Computed values

intermediate in the aqueous cleavage of the Sn-O bond of Sn(OH)3-OIn(OH)2(H2O) (a cluster model of an oxide of In, Ga, Zn or Sn, such as IGZO or ITO) by HF with H3O⁺, 3 further explicit waters, etchant at 1 mol/L, its parts already together, a path on which the metal first binds the new group; at this point: with the bond whole and a new group other than water on the metal by B3LYP-D4/C-PCM -> tin–oxygen separation along the bond to the leaving group 2.145 angstrom, length of the new Sn-F bond 2.039 angstrom, angle subtended at the central atom by the added group and the leaving group 86 degrees
first transition state in the aqueous cleavage of the Sn-O bond of Sn(OH)3-OSn(OH)3 (a cluster model of SnO2) by H2O2 (keeping its O-O bond), 3 further explicit waters, etchant at 1 mol/L, a path on which the metal first binds the new group; at this point: Sn-O forms by B3LYP-D4/C-PCM -> tin–oxygen separation along the bond to the leaving group 2.116 angstrom, imaginary frequency magnitude 76 cm⁻¹, bond-forming Sn–O distance 3.379 angstrom, angle θ between the incipient bond and the bond to the leaving group (LG) 84 degrees
gaseous Sn(OtBu)3, name: tris(tert-butoxo)tin by ωB97X-D3(BJ) -> distance from central Sn to ligand O 1.972 angstrom, θ_O-Sn-O 106 degrees
the first intermediate in the aqueous cleavage of the Sn-O bond of Sn(OH)3-OSn(OH)2CH3 (a cluster model of a tin-oxo resist) by H2O2 (keeping its O-O bond), 3 further explicit waters, etchant at 1 mol/L, a path on which the metal first binds the new group; at this point: with the bond whole and a new group other than water on the metal by B3LYP-D4/C-PCM -> tin–oxygen separation along the bond to the leaving group 2.184 angstrom